DFT results

bare Ru(0001) versus AlN(0001), with NH2 on three in four of the top Al atoms and NH3 on the rest, initial uptake of bis(ethylcyclopentadienyl)ruthenium after the inhibitor acetylacetone (enol) (100 Pa; a full layer wherever it stays), precursor at 10 Pa
functional: transition-state theory on optB88-vdW//r²SCAN+rVV10 (no better than guessing on published processes)
remark: r2SCAN+rVV10 missed its lab check on sticking probabilities; first steps on ideal surfaces, not a film's selectivity; this approach missed its lab check on selectivity; uptake on AlN may be too low; uptake on Ru(0001) is rough
log10 of the uptake rate ratio of Ru(0001) to AlN at 150 °C: 29.7
log10 of the uptake rate ratio of Ru(0001) to AlN at 250 °C: 23.8
log10 of the uptake rate ratio of Ru(0001) to AlN at 350 °C: 19.8